Calculated properties

Si–H oxidation in Si(SiH₃)₃–H (Si cluster model) by H₂O₂(aq) (3 further explicit waters, etchant at 1 mol/L, one-step oxidation) was studied in PBE0-D3(BJ)/SMD//B3LYP-D4 (remark: this method missed its lab check), where its Gibbs energy of the reactant complex relative to the separated reactants (25 °C) equals 31.3 kJ/mol, its Gibbs energy of the transition state relative to the separated reactants (Si-O forms, H-O forms, Si-H breaks and O-O breaks, 25 °C) equals 134.0 kJ/mol and its Gibbs energy of the product complex relative to the separated reactants (25 °C) equals -377.7 kJ/mol.
The reaction Si-O + HCl → Si-Cl + H-O of one molecule with one Si-O bond in SiOₓ (amorphous, x = 1.5, cell formula Si₄₄O₆₆) (at one 1.63 Å bond picked for a low product, with the attacked Si bonded to 4 O, and the leaving O to 2 Si at an angle of 153° to the bond) was studied in r²SCAN+rVV10 (remark: the glass is a bond-switching model), where its zero-point correction to the energy of the molecule beside the bond before it reacts (relative to the free gas and the empty glass) equals 0.06 eV, its zero-point correction to the transition-state energy (relative to the free gas and the empty glass) equals 0.09 eV and its zero-point correction to the reaction energy (from the free gas and the empty glass) equals 0.15 eV.
Within PBEsol on HSE06 geometries, a Ge dangling bond (backed by two Si and one Ge) (charge -1; 1.0 Å into the Si0.75Ge0.25 from the interface; nearest its centre are Ge at 0.0 Å, Si at 2.4 Å and Si at 2.5 Å) in a stack of SiO₂ on strain-free, (001)-oriented Si₀.₇₅Ge₀.₂₅ (remark: atoms' shifts narrowly missed their lab check; one small model of the interface; the alloy is an ordered stand-in) is found to have an initial-state O 1s binding-energy shift caused by the defect (one atom 4.0 Å from the defect's centre) of -0.31 eV, an initial-state Si 2p binding-energy shift caused by the defect (one atom 4.0 Å from the defect's centre) of -0.34 eV, an initial-state Si 2p binding-energy shift caused by the defect (one atom 4.1 Å from the defect's centre, the lower in value of 2 sorts there) of -0.35 eV and an initial-state Si 2p binding-energy shift caused by the defect (one atom 4.1 Å from the defect's centre, the higher in value of 2 sorts there) of -0.23 eV.
A Ruᵢ center in 1T-hafnium disulfide (with the pure elements as reservoirs) was studied in DFT-HSE06 (remark: a lower state may be missing; a hybrid suits this metal reservoir poorly; not checked against measurements), where its formation energy with Fermi level in mid gap equals -0.30 eV, its most stable charge with Fermi level in mid gap equals 2 e, its formation energy with Fermi level at valence band top (charge +2) equals -2.16 eV, its formation energy with Fermi level at valence band top (charge 0) equals 1.08 eV and its formation energy with Fermi level at valence band top (charge -1) equals 2.84 eV.
Within r²SCAN+rVV10, the etch step (*O)3Si(OH) + HF(g) + H2O(g) → (*O)3SiF + H2O(g) + H2O(g) (HF replacing OH, with H2O as the proton's relay) on a-SiO₂ (1.4 free OH nm⁻²) (at the Si that starts bonded to O at 1.62, O at 1.63, O at 1.65 and O at 1.66 Å, whose 1.62 Å bond breaks, 1.45 nm² cell) (remark: this method missed its lab check on barriers; one patch of a glass that a learned potential made; one site of one small amorphous model; the surface is metastable, as it has a lower form) is found to have an activation barrier (from the adsorbed state) of 0.61 eV, a transition-state energy (relative to the separated reactants) of -0.73 eV, a reverse barrier (from the adsorbed products) of 0.47 eV and an overall barrier (largest rise from any state to a later one, desorption included) of 0.94 eV.
Within LAK on r²SCAN geometries, an H atom (neighbours Ga at 1.64 Å (which has 4 O), In at 2.14 Å (5 O); nearest O at 2.64 and 2.72 Å) at an O vacancy holding one H (charge +1; as H on metal; the missing O was bonded to 3 In and 1 Ga; nearest metals Ga at 1.8 Å, In at 2.2 Å, In at 2.5 Å, In at 2.8 Å and In at 3.6 Å) in amorphous oxide with a metal composition of In:Ga:Zn = 10:1:1 (remark: such values missed their lab check, which had only other elements; a learned potential made the glass; the structure isn't a minimum in HSE06) is found to have a quadrupole coupling C_Q of ²H of 0.068 MHz and a field-gradient asymmetry η of 0.12.
Within DFT-r2SCAN, aluminum arsenide in F4̄3m, cubic (in biaxial tension in (110), equal strains in the plane, free along its normal) (remark: not checked against measurements) is found to have an ideal biaxial strength (first peak of the true stress) of 14.2 GPa, an engineering biaxial strain at the peak stress of 18 % and a ratio of the ideal strength to the biaxial modulus of 0.088.
the reaction of H₃O⁺(aq) with the low-k SiOCH model cluster Si(OH)₃-CH₃ that hydrolyzes the Si–C bond (2 further explicit waters, etchant at 1 mol/L, dissociative path) was studied in PBE0-D3(BJ)/SMD//B3LYP-D4 (remark: this method missed its lab check; probably too high, as the hydronium must stay beside the bond), where its Gibbs energy of the reactant complex relative to the separated reactants (25 °C) equals 18.6 kJ/mol, its Gibbs energy of the first transition state relative to the separated reactants (Si-C breaks and H transfer, 25 °C) equals 156.8 kJ/mol, its Gibbs energy of the first intermediate relative to the separated reactants (with the bond broken and nothing in its place, 25 °C) equals 123.6 kJ/mol, its Gibbs energy of the second intermediate relative to the separated reactants (with the bond broken and nothing in its place, 25 °C) equals 133.1 kJ/mol, its Gibbs energy of the third transition state relative to the separated reactants (Si-O forms and 2 H transfers, 25 °C) equals 148.0 kJ/mol and its Gibbs energy of the product complex relative to the separated reactants (25 °C) equals -52.3 kJ/mol.
Within DFT-HSE06, an N atom (bonded to 1 Al at 1.93 Å, 1 Si at 1.97 Å and 3 Ga at 1.97 to 2.31 Å; bonded to the added Si; 3.6 Å into the Al0.25Ga0.75N from the interface at the metal face (0001) of Al0.25Ga0.75N) at a Ga dangling bond (backed by three N) with Si in place of the Ga (charge +2; 1.6 Å into the Al0.25Ga0.75N from the interface at the metal face (0001) of Al0.25Ga0.75N) in a stack of Al₀.₂₅Ga₀.₇₅N with SiO₂ films on its polar faces (remark: one small model of the interface) is found to have an intrinsic-atomic-orbital (IAO) charge of N (ground state) of -0.96 e.
a shorted capacitor of polar (Pca21) HfO2 (001) between Mo(110) electrodes (8 cation planes thick, bcc Mo strained to fit the film, abrupt single-domain model, polarization counted from cubic fluorite, with 1/2 O added and 1/2 H added for each outermost cation at its top interface, polarized toward the top interface) was studied in HSE06 band edges on the r²SCAN+rVV10 line-up (remark: this method missed its lab check), where its electron barrier (interface that the polarization points away from) equals 2.29 eV, its electron barrier (interface that the polarization points toward) equals 2.15 eV, its hole barrier (interface that the polarization points away from) equals 3.84 eV and its hole barrier (interface that the polarization points toward) equals 3.98 eV.
Within HSE06 (partly with r²SCAN force constants) + T-matrix and Boltzmann transport, Bi on Si's site in beta-Si3N4 in P63/m (charge -1, Bi relaxed off the site, like an interstitial beside a vacancy, no free-carrier scattering, 1e20 defects/cm³, averaged over directions) (remark: the same calculation in r2SCAN missed its lab check on dopants that give free carriers; the defect's scattering is probably a little low; this method makes the pure crystal's conductivity far too high) is found to have a lattice thermal conductivity at 300 K (free paths limited by boundaries to 20 nm) of 15.7 W/(m K), a lattice thermal conductivity at 300 K (free paths limited by boundaries to 100 nm) of 26.3 W/(m K) and a lattice thermal conductivity at 300 K (free paths limited by boundaries to 1000 nm) of 35.8 W/(m K).
Within HSE06 on r²SCAN geometries, an O atom (bonded to 4 In; 3.85 Å from the defect) at interstitial H (charge -1; as a hydroxyl; nearest metals In at 2.4 Å, In at 2.7 Å, In at 2.7 Å, In at 3.3 Å and In at 3.4 Å) in amorphous indium zinc oxide with an atomic In:Zn ratio of 2:1 (remark: such values missed their lab check; a learned potential made the glass; it may ionize in a larger cell; metals trap two of the electrons, and in HSE06 such forms are almost never as stable as charge +1) is found to have a quadrupole coupling C_Q of ¹⁷O of 3.20 MHz.
Within HSE06//r²SCAN+rVV10, the removal of one surface atom as GeF2(g) on Ge(111):H, one H on each top Ge atom, after substituting F for 7.2 H per nm² (1.25 nm² cell) (remark: not checked against measurements; an upper bound) is found to have a removal energy (at the easiest site found, with any ligands taken from the surface) of 2.83 eV.
F on O's site next to Mg on Sc's site in cubic Sc2O3 in Ia-3 (in its lowest form at each charge) was studied in DD-r²SCAN (remark: not checked against measurements), where its lowest principal value of the elastic dipole (positive if it expands the crystal) (charge 0) equals -2.5 eV, its middle principal value of the elastic dipole (positive if it expands the crystal) (charge 0) equals -1.4 eV and its highest principal value of the elastic dipole (positive if it expands the crystal) (charge 0) equals -0.8 eV.
The reaction Ga(dmae)2* + F* → Ga vacancy + GaF(dmae)2(g) (dmae = 2-dimethylaminoethoxide) at a top Ga atom (originally bonded to 5 F) on GaF3(01-12) at its fivefold site (2.01 nm² cell) was studied in HSE06-D3(BJ)//r²SCAN+rVV10 (remark: not checked against measurements; a state may be metastable), where its desorption energy of the etch product equals 5.22 eV.
Within r²SCAN on r²SCAN+rVV10 geometries, a surface Al atom (bonded to 8 Al, and to F of the adsorbate; 0.3 Å above the adsorbate-free surface's top heavy atom; one of 2 alike) beside the adsorbed product of the step WF6 → WF5* + F* on pristine aluminum (111) substrate (coverage 0.91 per nm²) (remark: the product may have lower forms) is found to have a Bader charge of Al (ground state) of 0.97 e, a Bader charge of Al (with the core hole, counting its charge) of -0.27 e and a range of the initial-state Al 2p3/2 shifts over the like atoms (highest less lowest) of 0.15 eV.
Within r²SCAN on HSE06 geometries, a nearest-neighbor V_O–P_Si pair in zircon-type hafnium silicate (charge 0, spin 1/2, about Cs symmetry) (remark: this charge is never the stable one) is found to have a net spin on all the Hf atoms of 0.57 electrons, a net spin on all the O atoms of 0.26 electrons, a net spin on all the P atoms of 0.14 electrons and a net spin on all the Si atoms of 0.02 electrons.
An O atom (of a hydroxyl; neighbours In at 2.22 Å (which has 5 O), In at 2.30 Å (6 O), In at 2.38 Å (6 O); H at 0.980 Å; 0.98 Å from the defect) at interstitial H (charge +1; as a hydroxyl; nearest metals In at 2.4 Å, In at 2.6 Å, In at 2.7 Å, In at 2.9 Å and In at 3.0 Å) in a-In₂O₃ (1 eV broadening, energy scale calibrated to ZnO's measured peak) was studied in r²SCAN with half a core hole (remark: such values missed their lab check; a learned potential made the glass), where its onset of the O K-edge absorption (where the cross-section reaches 0.25 Mb) equals 532.91 eV, its centroid of the O K-edge absorption (over 528 to 548 eV) equals 539.76 eV, its peak energy of the O K-edge absorption (1st of 2 peaks) equals 535.0 eV and its peak energy of the O K-edge absorption (2nd of 2 peaks) equals 538.5 eV.
gaseous V(NEtMe)4 (name: tetrakis(ethylmethylamido)vanadium) was studied in binary-encounter-Bethe (BEB) theory on G0W0 levels//ωB97X-D3(BJ) (remark: not checked against measurements), where its total electron-impact ionization cross section at 50 eV equals 49.8 Å², its total electron-impact ionization cross section at 70 eV equals 52.5 Å², its total electron-impact ionization cross section at 100 eV equals 50.9 Å², its total electron-impact ionization cross section at 200 eV equals 40.3 Å², its total electron-impact ionization cross section at 500 eV equals 23.6 Å² and its total electron-impact ionization cross section at 1000 eV equals 14.3 Å².
Within harmonic transition-state theory on optB88-vdW//rev-vdW-DF2, the elementary step NbF₅* → NbF₄* + F* on the Si termination of NbSi₂(101̄2) at 5.2 nm⁻² I precoverage (1.53 nm² cell) (remark: the same calculation in rev-vdW-DF2 missed its lab check on clean surfaces' barriers; any barrier to entering the layer is left out; the saddle is mainly another motion than the bond's breaking; may be too fast, as any rise to the separated fragments isn't counted) is found to have a log10 of the reaction probability per collision from the gas (300 °C, if the layer doesn't block it) of -1.6.
Within r²SCAN+rVV10, the reaction Bi (adatom) + Ge (top layer) → Bi (top layer) + Ge (adatom) (incorporation of an adatom) on unpassivated, adsorbate-free Ge(001) surface, 2×1 (2.56 nm² cell) is found to have a mean length of the Bi atom's bonds to the host (as an adatom) of 2.77 Å and a mean length of the Bi atom's bonds to the host (in the top layer) of 2.76 Å.
Within r²SCAN with semicore states, an O atom (bonded to 2 In and 1 Ga at 1.86 to 2.11 Å) in amorphous oxide with a metal composition of In:Ga:Zn = 2:3:1 (defect-free, quenched sample 6) (remark: such values missed their lab check; a learned potential made the glass) is found to have a quadrupole coupling C_Q of ¹⁷O of 4.66 MHz.
A nearest-neighbor V_Y–V_O pair in cubic yttrium oxide (charge -2, spin 1/2, on the Y site with 6 O at a mean 2.28 Å, about C1 symmetry, nucleus: O with 4 Y at 2.23 to 2.38 Å, 2.25 Å from the atom with the most spin) was studied in r²SCAN on HSE06 geometries, where its net spin on the atom (in its Voronoi cell) equals 0.013 electrons.
Within DFT-r2SCAN, the Ru-for-W substitution at the coincidence interface of Si-terminated 3C-SiC(111) on tetragonal WSi₂(110) (one solute atom per 0.71 nm², matched at 4:9 surface cells, rotated by 0.2°, SiC strained by -1.7% and -2.5%) (remark: not checked against measurements; an idealized interface, with no sites tried inside the SiC) is found to have a segregation energy from a substitutional site in bulk WSi2 (negative if bound) (most stable site) of -2.21 eV.
Within PBEsol on r²SCAN geometries, an excess Nb atom in non-crystalline Ir₄₅Ta₅₅ (relaxed from the largest voids, mean over sites) (remark: the same calculation in r2SCAN missed its lab check; a learned potential made the glass; single hops understate the barrier to diffusion) is found to have a barrier of the easiest single hop of 1.95 eV.
molybdenum monoboride in I4₁/amd, tetragonal was studied in DFT-r2SCAN (remark: not checked against measurements), where its squared Drude plasma energy (along a) equals 35.0 eV² and its squared Drude plasma energy (along c) equals 23.1 eV².
Within DFT-r2SCAN, titanium trialuminide in I4/mmm, tetragonal (D022 structure, in shear on (001) along [110], other stresses relaxed) is found to have a stiffness of the softest long-wavelength acoustic wave (at 14% shear strain) of 33.7 GPa and a stiffness of the softest long-wavelength acoustic wave (at 17.5% shear strain) of 25.5 GPa.
A nearest-neighbor Y_Al–Li_Al pair in aluminum nitride (charge -1, spin 1/2, about Cs symmetry, nucleus: Al with 4 N at 1.84 to 1.91 Å, 1.84 Å from the atom with the most spin, mean of 2 alike) was studied in DD-PBE0 on HSE06 geometries (remark: the isotropic part lacks core polarization), where its isotropic ²⁷Al hyperfine coupling a equals -25.4 MHz and its axial ²⁷Al hyperfine coupling b (A∥ = a + 2b) equals 0.87 MHz.
Within DFT-HSE06, a near-interface Si vacancy bearing 3 H atoms in the Si₄O₅N₂/Si(001) stack (1.0 Å into the Si from interface 1) (remark: one site in one model; not checked against measurements) is found to have a binding energy (positive if bound) relative to 3 free H atoms (charge +1 before and after) of 8.78 eV, a binding energy (positive if bound) relative to 3 free H atoms (charge 0 before and after) of 8.59 eV, a binding energy (positive if bound) relative to 3 free H atoms (Fermi level at the VBM of Si) of 8.78 eV, a binding energy (positive if bound) relative to 3 free H atoms (Fermi level at mid-gap of Si) of 8.61 eV and a binding energy (positive if bound) relative to 3 free H atoms (Fermi level at the CBM of Si) of 8.70 eV.
A surface Ta atom (bonded to 3 N, and to Ru of the adsorbate; level with the adsorbate-free surface's top heavy atom; one of 3 alike) beside reacted RuO4 (split into Ru (on Ta) and 4 × O (on Ta)) on bare θ-TaN(0001), ending in Ta (coverage 1.12 per nm²) was studied in r²SCAN on r²SCAN+rVV10 geometries (remark: the surface is metastable, as it has a lower form; other products may be lower), where its Bader charge of Ta (ground state) equals 1.05 e and its Bader charge of Ta (with the core hole, counting its charge) equals 0.39 e.
Within PBEsol on HSE06 geometries, vanadium (V, which isn't a vacancy) on Zr's site in monoclinic ZrO2 in P21/c (charge -2, spin 3/2, about C1 symmetry, nucleus: O with 3 Zr at 2.11 to 2.21 Å and 1 V at 2.21 Å, 2.21 Å from the atom with the most spin) is found to have an isotropic ¹⁷O hyperfine coupling a of 2.02 MHz, an axial ¹⁷O hyperfine coupling b (A∥ = a + 2b) of 0.50 MHz, a quadrupole coupling eQVzz/h of ¹⁷O of -1.17 MHz and a net spin on the atom (in its Voronoi cell) of 0.032 electrons.
Within optB86b-vdW on r²SCAN geometries, vacancy-assisted Ca migration in titanium diboride in P6/mmm, hexagonal (on Ti's site, paired with a vacancy of Ti) (remark: not checked against measurements; activation energies built on it missed their lab check) is found to have a migration barrier (within the (001) plane) of 5.73 eV, a upper bound on the migration barrier (in all three dimensions) of 9.29 eV and a top of the highest hop in which the guest moves (above the lowest guest-vacancy pair) of 3.49 eV.